Computed values

* PtBi2Te (space group R-3m): r²SCAN+rVV10 colour CIELAB (L*) 92, colour CIELAB (a*) -1, colour CIELAB (b*) 4, colour CIELAB (C*) 4
* Ca6As2ON (space group P4/mmm): DFT (r2SCAN) colour CIELAB (L*) 48, colour CIELAB (a*) -6, colour CIELAB (b*) -15, colour CIELAB (C*) 16
* VWRu (space group P4/nmm): DFT (r2SCAN) colour CIELAB (L*) 84, colour CIELAB (a*) 1, colour CIELAB (b*) 1, colour CIELAB (C*) 2
* V2FePt (space group P4/mmm): DFT (r2SCAN) colour CIELAB (L*) 80, colour CIELAB (a*) 2, colour CIELAB (b*) -3, colour CIELAB (C*) 4
* Zr8Si (space group I4/mmm): DFT (r2SCAN) colour CIELAB (L*) 80, colour CIELAB (a*) 1, colour CIELAB (b*) 2, colour CIELAB (C*) 2
* tetragonal Ba2Si3Zn5 (space group P4mm): DFT (r2SCAN) colour CIELAB (L*) 77, colour CIELAB (a*) 0.00, colour CIELAB (b*) -3, colour CIELAB (C*) 3
* La4CoIn3 (space group P4/mmm): DFT (r2SCAN) colour CIELAB (L*) 82, colour CIELAB (a*) -2, colour CIELAB (b*) 3, colour CIELAB (C*) 4
* tetragonal Au6Zn (space group P4/mmm): DFT (r2SCAN) colour CIELAB (L*) 87, colour CIELAB (a*) 1, colour CIELAB (b*) 17, colour CIELAB (C*) 17
* tetragonal As2CuPtSr (space group P4/nmm): DFT (r2SCAN) colour CIELAB (L*) 65, colour CIELAB (a*) 14, colour CIELAB (b*) 8, colour CIELAB (C*) 16
* Ca3IrC4 (space group C2/m): DFT (r2SCAN) colour CIELAB (L*) 62, colour CIELAB (a*) 4, colour CIELAB (b*) -5, colour CIELAB (C*) 6
* tetragonal ordered BaMg0.8Zn0.2 (space group P4/mmm): DFT (r2SCAN) colour CIELAB (L*) 79, colour CIELAB (a*) -5, colour CIELAB (b*) 2, colour CIELAB (C*) 6
* tetragonal AgCFeSc2 (space group P4/mmm): DFT (r2SCAN) colour CIELAB (L*) 73, colour CIELAB (a*) -3, colour CIELAB (b*) 3, colour CIELAB (C*) 4
* orthorhombic As2AuSm (space group Pnma): DFT (r2SCAN) colour CIELAB (L*) 77, colour CIELAB (a*) -2, colour CIELAB (b*) 1, colour CIELAB (C*) 2
* tetragonal Sn3SrZn4 (space group P4/mmm): DFT (r2SCAN) colour CIELAB (L*) 80, colour CIELAB (a*) 0.00, colour CIELAB (b*) -6, colour CIELAB (C*) 6
* DyAgSi (space group P-62m): DFT (r2SCAN) colour CIELAB (L*) 74, colour CIELAB (a*) 0.00, colour CIELAB (b*) -2, colour CIELAB (C*) 2
* hexagonal Lu5OSn3 (space group P6_3/mcm): DFT (r2SCAN) colour CIELAB (L*) 73, colour CIELAB (a*) -1, colour CIELAB (b*) -1, colour CIELAB (C*) 1